Computed values

a-HfO$_2$ with an OH site density of 6.7 sites/nm², HfCl4 adsorbed on a full inhibitor layer of pinacolborane (bound by HBpin + H* → BC6H12O2* + H2; 3.3 per nm²), less one molecule per cell,, simulation cell cross-section 1.19 nm² / transition-state theory on ωB97M-V//r²SCAN+rVV10 (remark: not checked against measurements; it binds more strongly between the inhibitors; one patch of a glass that a learned potential made; with estimated vibrations) / activation energy for molecular desorption from the Arrhenius equation at 250 °C 0.55 eV / log10 of the molecular desorption rate constant in s⁻¹ at 150 °C 9.9 / log10 of the molecular desorption rate constant in s⁻¹ at 250 °C 11.2 / log10 of the molecular desorption rate constant in s⁻¹ at 350 °C 12.0